Cu8O7 in I-4m2 / HSE06 hybrid DFT / theoretical bandgap energy: 0.00 eV
C2H5CdN3O5S in P-1 / HSE06 hybrid DFT / theoretical bandgap energy: 6.40 eV
Ag2CdMnBr6 in R3 / HSE06 hybrid DFT / theoretical bandgap energy: 2.79 eV
AcAlWO6 in P-31c / HSE06 hybrid DFT / theoretical bandgap energy: 4.49 eV